Simulation summary

## Sn (elemental tin) in C2/m, under 0.5 GPa
LDA results
remark: doubtful
enthalpy relative to the Pm-3m structure: -33.45 meV/atom

## CsHgBr3 in Amm2, under 0.5 GPa
PET-OMat-S (machine-learned potential) results
enthalpy relative to the Pm-3m structure: -0.62 meV/atom

## cubic BaZrO3 in Pm-3m, at 8 GPa, started as P4mm
rigid-ion Morse (force field) results
enthalpy relative to the Pm-3m structure: 0.00 meV/atom